Calculated properties

According to r2SCAN + harmonic transition-state theory, O migration by the interstitial mechanism in Ta4N5 (I4/m) (in the fastest direction, along [001]) (remark: not checked against measurements; most of the impurity would be trapped at vacancies, so a measured diffusivity would be lower) has a log10 diffusivity (m²/s, T = 100 °C) of -33.3, a log10 diffusivity (m²/s, T = 400 °C) of -21.3, a log10 diffusivity (m²/s, T = 800 °C) of -15.7, an activation energy for diffusion from the Arrhenius slope at 400 °C of 2.01 eV and a log₁₀ of the diffusivity prefactor in m²/s at 400 °C of -6.2.

According to PBEsol on HSE06 geometries, La on the Hf site next to F on the O site in m-HfO$_2$ (charge +1, spin 1/2, on the O site with 3 Hf at a mean 2.08 Å, about C1 symmetry, nucleus: F with 2 Hf at 2.08 to 2.23 Å and 1 La at 2.32 Å, part of the defect, 3.11 Å from the atom with the most spin) (remark: in a test radical the isotropic part was over 25% off the all-electron value) has an isotropic part of the fluorine-19 hyperfine coupling of 0.06 MHz and an anisotropic hf coupling A$_{aniso}$ of ¹⁹F (A∥ = A$_{iso}$ + 2A_aniso) of 0.98 MHz.

According to r2SCAN-D4/SMD//B3LYP-D4, the aqueous cleavage of the Si-N bond of SiF3-N(CH3)SiH3 (a cluster model of SiCN) by H3PO4 (3 further explicit waters, etchant at 1 mol/L, associative path) (remark: this method missed its lab check; no saddle was found, so a constrained structure stands in for it) has a ΔG(TS4) vs. separated reactants (Si-N breaks, H transfer, 25 °C) of 4.3 kJ/mol.

According to DFT (r2SCAN), a H interstitial defect next to S on the O site in quartz (SiO$_2$) (P3$_2$21) (net spin 0 μB at charge +1 and 1 μB at charge 0, in a metastable form at charge 0) (remark: one charge is never the lowest (negative U); such energies were too low in their lab check) has a vertical optical ionization energy, electron to the conduction band, initial charge state 0 of 5.80 eV and a vertical PL energy, valence band hole captured by the defect at q = 0 of 0.81 eV.

At the DFT (r2SCAN) level, an O atom (bonded to 1 In and 2 Ga; 2.45 Å from the defect) at interstitial H (charge -1; as H on metal; nearest metals In at 1.8 Å, In at 2.0 Å, Ga at 2.7 Å, Ga at 2.9 Å and Ga at 3.0 Å) in amorphous In-Ga oxide (In:Ga = 1:2) (remark: such values missed their lab check; a learned potential made the glass; usually not the lowest form at this charge; the sign means little, as η is near 1) shows a nuclear quadrupole coupling constant C_Q of ¹⁷O of -4.19 MHz and an asymmetry parameter η of the electric field gradient tensor of 0.98.

According to r2SCAN+rVV10, anatase TiO$_2$ with 3 B_Ti + 1 B_i per 16 f.u. (lowest arrangement found, stress-free, space group P1) (remark: not checked against measurements) has an O character of the VBM of 0.96, a relative contribution of Ti orbitals to the CB edge of 0.93 and a relative contribution of O orbitals to the CB edge of 0.07.

According to PBEsol on HSE06 geometries, Co on the Ti site in tetragonal SrTiO$_3$ (charge 0, spin 1/2, about C1 symmetry, nucleus: Co with 6 O at 1.82 to 1.95 Å, part of the defect and with the most spin) (remark: some of the distortion may be the host's own) has a spin-up minus spin-down electron count in the atom's Voronoi cell of 0.730 electrons.

At the r2SCAN+rVV10 level, a single Pt adatom on Ru(0001) under 3% of biaxial compression (remark: not checked against measurements) shows a hopping diffusion barrier E$_{hop}$ along the lowest-barrier direction of 0.216 eV.